Within MACE-MPA-0 (machine-learned potential), AgInTeSe in Pc (P1 order with 50% unlike pairs) is found to have a formation energy from the elements of -0.4 eV/atom.

Within rigid-ion Morse (force field), orthorhombic BaSiO3 is found to have a volume of 16 A^3/atom.

Hf3S4SeTe in P3m1 (+0.8% biaxial strain in the (0001) plane) was studied in rev-vdW-DF2, where its volume equals 24 A^3/atom.

Ru2Ir9Co in P4/mmm (+2.4% biaxial strain in the (001) plane) was studied in PET-OMat-S (machine-learned potential), where its volume equals 15 A^3/atom.

ordered In0.625Ga0.375As in #12 was studied in BEEF-vdW (remark: doubtful: it includes the strain energy of another functional's geometry), where its formation energy from the elements equals 0.0 eV/atom.

Within rVV10, C7H5NS5 in #2 (uniaxial strain ε = -1.5% along [100]) is found to have a calculated E_gap of 0.9 eV.

Au3Ni4In2 in #12 was studied in vdW-DF3-opt2, where its electronic density of states near the Fermi level (within about 0.2 eV) equals 0.507 states/eV per atom.

Cs6TeSO8F2 in #216 (+1.5% (111) biaxial strain) was studied in HSE06, where its electron effective mass equals 0.75 m_0.

Within PBEsol, PtSn3S6Se2 in #5 is found to have a formation energy from the elements of -0.4 eV/atom.

Within PBEsol, CoNi3Si2 in #187 is found to have a formation energy from the elements of -0.6 eV/atom.

Within r²SCAN, PtV2Ge4 in #166 is found to have a magnetization M of 0.5 μB/atom.

ordered RbTa0.75Nb0.25O3 in #229 was studied in HSE06, where its formation energy from the elements equals -2.6 eV/atom.

Within PBEsol, Pd3Sn in Fm-3m (on the lattice of Li3Sn) is found to have a calculated E_gap of 0.0 eV.

NbIr2Ni in Cmcm was studied in PBEsol, where its calculated density equals 16.08 g/cm3, its average nearest-neighbour interatomic distance equals 2.645 Å, its cell parameter a equals 5.473 Å, its length of lattice vector b equals 9.317 Å, its lattice constant c equals 4.342 Å and its avg. NN distance at the Ni site (12 neighbors) equals 2.686 Å.

RbCuSi2 in #131 was studied in BEEF-vdW, where its formation energy from the elements equals 0.5 eV/atom.

Within PBEsol+D3(BJ), NaClF in #139 (+1.6% biaxial strain in (110), no Poisson relaxation) is found to have a hole effective mass (harmonic mean over directions) of 1.811 m_0.